LAK on r2SCAN geometries run on low-density a-InGaZnO4 model with ρ = 5.53 g·cm⁻³, O atom (bonded to 1 In, 1 Ga and 1 Zn; 3.40 Å from the defect) at an O vacancy (charge 0; the missing O was bonded to 2 In, 1 Ga and 1 Zn; nearest metals Ga at 1.4 Å, Zn at 1.6 Å, In at 2.5 Å, In at 2.9 Å and Ga at 3.1 Å) (remark: such values missed their lab check; a learned potential made the glass) finished: oxygen-17 quadrupolar coupling C_Q = 5.19 MHz
B2GP-PLYP-D3(BJ)//ωB97X-D3(BJ) run on gas-phase dissociative electron attachment e⁻ + TaCl4(OSiMe3) → TaCl4 + OSiMe3⁻ (remark: not checked against measurements) finished: 0 K thermochemical limit for the reaction = 2.22 eV
r2SCAN + T-matrix and Boltzmann transport run on zinc-blende BP (F-43m), Cl substitutional on P (Cl(P)), q = +2, defect density 1×10²⁰ cm⁻³, without phonon-carrier scattering (remark: this method missed its lab check on dopants that give free carriers) finished: avg. phonon-defect scattering rate (ΔM only, f = 1.5 THz) = 0.00073 ns⁻¹, avg. phonon-defect scattering rate (ΔM only, f = 2 THz) = 0.0024 ns⁻¹, avg. phonon-defect scattering rate (ΔM only, f = 3 THz) = 0.013 ns⁻¹, avg. phonon-defect scattering rate (ΔM only, f = 4 THz) = 0.048 ns⁻¹, avg. phonon-defect scattering rate (ΔM only, f = 6 THz) = 0.43 ns⁻¹, avg. phonon-defect scattering rate (ΔM only, f = 8 THz) = 2.5 ns⁻¹
HSE06 on r2SCAN geometries run on amorphous In-Ga-Zn-O (In:Ga:Zn = 1:3:6), Ga atom (bonded to 5 O; to 4 O without the defect; 2.46 Å from the defect) at interstitial H (charge +1; as a hydroxyl; nearest metals Zn at 2.4 Å, Ga at 2.4 Å, Ga at 2.5 Å, Ga at 2.5 Å and Zn at 2.6 Å) (remark: such values missed their lab check; a learned potential made the glass; includes a lasting rearrangement of the glass) finished: ⁷¹Ga quadrupole coupling C_Q (eQV_zz/h) = -17.4 MHz
optB86b-vdW on r2SCAN geometries run on TaC (Fm-3m), Cu on Ta's site (remark: not checked against measurements) finished: Cu impurity formation energy, referenced to bulk Cu and bulk Ta = 4.12 eV
RPBE//rev-vdW-DF2 run on Rh(CH3C(O)CHC(CH2)O)(C2H4)2* → Rh(C2H4)2* + CH3C(O)CHC(CH2)O* on Rh(211) (remark: this method puts whole depositions too far uphill; a pose with a barely broken bond is lower) finished: reaction energy E_rxn, non-interacting separate adsorbates = -0.62 eV
transition-state theory on ωB97M-V//r2SCAN+rVV10 run on non-crystalline SiO2 with 4.1 surface OH groups per square nanometer, reaction O-H* + HfCp(NMe2)3 → O-Hf(C5H5)(NMe2)2* + HNMe2 (HfCp(NMe2)3 = (cyclopentadienyl)tris(dimethylamido)hafnium) at a full inhibitor layer of acetic acid (bound by AcOH + OH* → C2H3O2* + H2O; 3.4 per nm²), less one molecule per cell,, A = 1.45 nm², P = 10 Pa (remark: not checked against measurements; from a constrained structure, not a true saddle; one patch of a glass that a learned potential made; the slab has a lower form; with estimated vibrations) finished: Arrhenius Ea of the reaction from the adsorbed state at 250 °C = 0.64 eV, log10 of the first-order rate constant for reaction of the adsorbed species, in s⁻¹, at 250 °C = 4.0, log10(k_−1/s⁻¹) for the reverse step at 250 °C = -0.7, log10 of the reaction probability at 250 °C = -6.3
hybrid DFT (HSE06) run on h-BN (P6_3/mmc), Sr substitutional on B (Sr(B)), chemical potentials referenced to the elemental phases (remark: not checked against measurements) finished: energy of defect formation with the Fermi level at the gap centre = 6.54 eV, q minimizing the formation energy E_f(q) at EF = Eg/2 above the VBM = -1 e, E_f(q = +1, EF = E_VBM) = 5.72 eV, E_f(q = 0, EF = E_VBM) = 7.12 eV, E_f(q = -1, EF = E_VBM) = 9.30 eV
LAK on r2SCAN geometries run on amorphous Ga2O3, O atom (bonded to 3 Ga; 2.61 Å from the defect) at an O vacancy holding one H (charge -1; as H on metal; the missing O was bonded to 3 Ga; nearest metals Ga at 1.3 Å, Ga at 1.6 Å, Ga at 2.6 Å, Ga at 3.5 Å and Ga at 3.5 Å) (remark: such values missed their lab check; a learned potential made the glass; metals trap two of the electrons, and in HSE06 such forms are almost never as stable as charge +1) finished: oxygen-17 quadrupolar coupling C_Q = 6.01 MHz
r2SCAN+rVV10 run on W(110) with 3.5 Cl per nm² on its terrace, etch step *WOCl3 + *Cl → WOCl4(g) (the W is an adatom, and takes Cl from the terrace), 1.13 nm² cell (remark: the saddle covers only part of the step; the saddle may be that of another motion) finished: tungsten-chlorine distance in the transition-state geometry, for the bond that forms = 3.85 Å, r‡(W-Cl), shorter of two cleaved bonds = 3.74 Å, r‡(W-Cl), longer of two cleaved bonds = 4.12 Å, ω_imag at the TS, lower bound on its absolute value = 96 cm-1
rev-vdW-DF2 run on Ir(acac)3 adsorbed on Ir(111) precovered with 7.4 Si per nm², 1.61 nm² cell, acac: acetylacetonate finished: minimum bond length from adsorbed-species carbon to surface silicon = 1.94 Å, minimum bond length from adsorbed-species oxygen to surface silicon = 1.62 Å, longest carbon-carbon bond length in the adsorbate = 1.57 Å, maximum Ir-O bond length within the adsorbate = 2.13 Å, maximum C-O bond length within the adsorbate = 1.48 Å, Ir–C bond distance in the adsorbate = 2.04 Å
r2SCAN+rVV10 run on 2-atom Ag cluster on Ru(0001), with a full layer of H in fcc hollows, prior to any reaction with the substrate (remark: this method missed its lab check) finished: energy of the heaped or upright form less the flat-lying form = 0.98 eV
DFT (r2SCAN) run on cubic In2O3, S substitutional on O (S(O)), charge state q = 0 finished: S–In distance (4th nearest In atom) = 2.50 Å, spring constant along the line from sulfur to the 4th closest indium atom = 5.9 eV/Å²
DFT (r2SCAN) run on TaSi2 (P6222), Pt migration by the vacancy mechanism, on Si's site, paired with a vacancy of Si, rich limits set by the pure elements or spontaneous vacancies, ignoring other compounds (remark: this method missed its lab check; diffusion in real samples may be far faster) finished: Ta-rich activation energy for diffusion via equilibrium vacancies = 2.11 eV, Si-rich activation energy for diffusion via equilibrium vacancies = 2.80 eV
ωB97M-V//ωB97X-D3(BJ) run on gas-phase ion-pair formation e⁻ + InMe2(nPr) → InMe(nPr)⁺ + CH3⁻ + e⁻ (remark: not checked against measurements) finished: 0 K thermochemical limit for the reaction = 8.34 eV
HSE06 on r2SCAN geometries run on Si (Fd-3m), Ni on Si's site at the 90° Shockley partial, Burgers vector 1/6⟨112⟩, line along ⟨110⟩, glide plane (111), core structure: glide set, with the double-period reconstruction, one defect per 15.4 Å of line (remark: the same calculation in r2SCAN missed its lab check) finished: Eb to the dislocation (Eb > 0 attractive), EF − E_VBM = 0.09 eV = 1.27 eV, Eb to the dislocation (Eb > 0 attractive), EF − E_VBM = 0.97 eV = 1.30 eV
PBE0-D3(BJ) run on gas-phase reaction SeI2 + H2O → SeI(OH) + HI (remark: not checked against measurements; the barrier from the reactants' complex may be much higher) finished: enthalpy of activation at 298 K (one step, relative to separated reactants) = 116.1 kJ mol⁻¹, ΔS^‡ of the elementary step at 298 K and 1 bar, vs. separated reactants = -143 J/(mol K)
DFT-PBEsol run on orthorhombic HfO2 (space group Pbca, antipolar), film constrained in plane to the (001) net of the polar phase, biaxially strained by +2%, in its own energetically favored orientation (remark: not checked against measurements) finished: ΔE relative to the polar Pca2_1 film = -23.6 meV per formula unit
DFT-PBEsol run on Be/Ta co-substituted rutile TiO2 (1 Be and 2 Ta per 16 f.u., each replacing one Ti), lowest-energy configuration found, relaxed at zero stress, space group Cm, ideal rutile axes a ≤ b, single domain, clamped, 0 K (remark: the same calculation in r2SCAN+rVV10 missed its lab check; the rutile cell is partly reconstructed; the rutile cell can't hold a distortion that may lower it; the cell is polar, so this may be a frozen ferroelectric's response; undoped rutile TiO2 comes out much too soft) finished: smallest principal component of the static permittivity tensor = 106, middle principal value of the diagonalised static permittivity tensor = 141, highest principal value of the static permittivity tensor = 288
optB88-vdW//rev-vdW-DF2 run on AlH(CH2CHCH2) adsorbed on Al/Ir-terminated IrAl(110) (remark: the same calculation in rev-vdW-DF2 missed its lab check) finished: formation energy, ΔE_form, using solid Al, CH4 gas and H2 gas as references = 0.81 eV
hybrid DFT (HSE06) run on an N vacancy with added 2 H near the interface of SiO2 on GaN(1-100), 0.5 Å into the GaN from interface 1 (remark: one site in one model; the passivant doesn't stay bonded at the defect) finished: total spin moment in charge state +3 = 0.00 μ_B
hybrid DFT (HSE06) run on HfSiO4 (I4_1/amd), vacancy-H pair (V(Hf)–H(i)), charge 0, spin 1/2, about C1 symmetry, nucleus: Hf with 8 O at 2.11 to 2.26 Å, 4.59 Å from the atom with the most spin (remark: this charge is never the stable one; the isotropic part lacks core polarization) finished: principal component of A(¹⁷⁷Hf) with the smallest absolute value = -1.30 MHz, intermediate-magnitude principal value of the ¹⁷⁷Hf hyperfine tensor = -1.35 MHz, ¹⁷⁷Hf principal hyperfine coupling constant (largest in magnitude) = -1.49 MHz
ωB97M-V//ωB97X-D3(BJ) run on gas-phase IrBr4 fragmenting into IrBr3 and atomic bromine (remark: not checked against measurements; a ground state's spin is unsure) finished: 0 K bond dissociation energy = 1.67 eV
DFT (r2SCAN) run on N-for-O substitution in amorphous In-Ga oxide with 1 In to every 1 Ga, O site, first coordination shell in the undefected structure: 2 Ga (1.84, 1.85 Å) + 1 In (2.18 Å) (remark: a learned potential made the glass; not checked against measurements, and a related check on crystals missed; a single hole may be bound too weakly; one site in one model) finished: (+/0) CTL below the CBM = 1.50 eV, (0/−) CTL below the CBM = 0.75 eV, (+/0) CTL above the VBM = 0.03 eV, (0/−) CTL above the VBM = 0.79 eV